Calculated properties

crystal & system & method & remark & net spin moment (charge state 0) [μB] & length of the O atom's shortest bond, to O (charge state 0) [Å] & intrinsic atomic orbital (IAO) charge of the O atom (charge state 0) [e] \\
\hline
interstitial O near the interface of Hf0.5Zr0.5O2/SiO2 on Si(001) & 1.5 Å into the amorphous SiO2 from interface 2, the first interface of SiO2 with Hf0.5Zr0.5O2, bonded to 1 O + 1 Si at charge 0, bonded to 2 Si at charge -2 & HSE06 & one site in one model & 0.00 & 1.455 & -0.51 \\